Computed values

Within hybrid DFT (HSE06), BiInS3 (100) (P21/m) (outermost layer S, subsurface InS, from the bulk band edges) is found to have an IP of 6.50 eV.

Within DFT (r2SCAN), Cr diffusing interstitially in orthorhombic disilicon dinitride oxide (+1 charge state, unpaired electrons: 5) is found to have a [0 0 1] migration barrier of 0.32 eV.

TlTmSe2 (0001) (R-3m) (outermost layer half a plane of Tl, subsurface Se, from the bulk band edges) was studied in hybrid DFT (HSE06) (remark: 4f levels left out), where its IP equals 3.67 eV.

Cu3Au-type NaPb3 (110) (outermost layer half a plane of Pb, subsurface NaPb) was studied in DFT (r2SCAN), where its change in distance of the outermost Pb atoms from the slab midplane on relaxation equals -0.16 Å.